We ran r²SCAN ΔSCF on HSE06 geometries on a Si atom (bonded to 1 O at 1.61 Å, 1 N at 1.78 Å and 2 Si at 2.32 to 2.40 Å; 1.8 Å from the defect's centre; 0.7 Å into the Si from the interface) at an N dangling bond (backed by two Si) (charge +1; 0.2 Å into the Si from the interface) in a stack of nitrided SiO₂/Si(110) (remark: atoms' shifts narrowly missed their lab check; one small model of the interface; the defect has rebonded away from its first site; a final state kept from drawing electrons into an empty level; the frozen core made Si's shifts 12% too large in test molecules) and found that its Si 2p core-level shift (CLS) referenced to the same atom in the defect-free cell is 1.38 eV.